At the TASK level, a near-interface oxygen vacancy in the Al2O3/As-terminated In0.5Ga0.5As(001) stack (1.0 Å into the amorphous Al2O3 from interface 1, the upper As-terminated (001) face of In0.5Ga0.5As against Al2O3, at a site bonded to 3 Al) (remark: one site in one model; shallow levels aren't counted; includes a wider rearrangement of the stack) shows a q (E_VBM ≤ EF ≤ E_CBM, In0.5Ga0.5As) of 0.00 e.